Calculated properties

compound & space group & functional & result \\
\hline
Ag2 Ca3 Sn4 & C2/m, No. 12 & DFT-r2SCAN & nearest-neighbour bond length d(Ag–Sn) 2.78 Å; nearest-neighbour bond length d(Ca–Ag) 3.15 Å; nearest-neighbour bond length d(Ca–Sn) 3.26 Å \\
Br8 Ga2 V1 & C2/m, No. 12 & r2SCAN+U+rVV10 & nearest-neighbour bond length d(Ga–Br) 2.29 Å; nearest-neighbour bond length d(V–Br) 2.65 Å \\
K3 Nd1 S6 Tm2 & C2/m, No. 12 & r2SCAN+rVV10 & nearest-neighbour bond length d(Tm–S) 2.72 Å; nearest-neighbour bond length d(Nd–S) 2.83 Å; nearest-neighbour bond length d(K–S) 3.11 Å \\
Al8 Fe4 Zr1 & I4/mmm, No. 139 & DFT-r2SCAN & minimum Fe–Fe interatomic distance 2.48 Å; nearest-neighbour bond length d(Fe–Al) 2.50 Å; nearest-neighbour bond length d(Zr–Al) 2.91 Å \\